| Compound | Space group | Case | Method | Remark | Surface energy σ [J/m^2] |
|---|---|---|---|---|---|
| NiAl4(10-11) surface | R-3m, No. 166 | 9.8-Å-thick slab | LDA | doubtful: it includes the strain energy of another functional's geometry | 1.20 |
| wurtzite magnesium selenide(11-20) surface | - | 6.3-Å-thick slab | r²SCAN+D3(BJ) | doubtful: it includes the strain energy of another functional's geometry | 0.64 |